r²SCAN+rVV10 gives Zr(NMe2)4 adsorbed on fluorinated anatase TiO2(101), with 5.2 terminal F and 5.2 bridging F per nm² (coverage 0.86 per nm², intact) (remark: the gap nearly closes, so it's sensitive to the cell and method; at best metastable, as a reacted form is lower in r2SCAN+rVV10) a ΔE_c,nl on adsorption (nonlocal dispersion term) of -0.69 eV.